{"compound": "niobium carbide", "space_group": "Fm-3m, #225", "system": "Ga substitutional on Nb (GaNb), element-rich limits at μi = μi(pure element) or where a vacancy formation energy reaches zero, other compounds neglected", "method": "optB86b-vdW on r2SCAN geometries", "remark": "not checked against measurements", "solution energy (Nb-rich, Ga from bulk Ga) [eV]": 2.87, "solution energy (C-rich, Ga from bulk Ga) [eV]": 2.74}